Simulation summary

The Sc_{Hf} defect in ferroelectric orthorhombic hafnium dioxide (charge 0, spin 1/2, about C1 symmetry, nucleus: O with 3 Hf at 2.04 to 2.16 Å, 2.74 Å from the atom with the most spin) was studied in r²SCAN on HSE06 geometries (remark: a lower, rearranged state exists; the electron may be partly the host's own), where its ¹⁷O quadrupole coupling constant equals 2.22 MHz and its net spin within the atom's Voronoi cell equals 0.029 electrons. A C atom (bonded to 3 H and C; one of 2 alike) of intact adsorbed AlMe2(OiPr) on (0001)-oriented β-Si3N4 with surface concentrations of 6.0 × 10¹⁴ OH/cm² and 6.0 × 10¹⁴ NH/cm² (surface coverage 0.67 nm⁻²) was studied in HSE06 ΔSCF on r²SCAN+rVV10 geometries (remark: its lab check passed, but had no case like this; the surface is metastable, as it has a lower form), where its C 1s binding energy (referenced to the vacuum level of the adsorbate-free surface, calibrated to one measured line) equals 289.98 eV.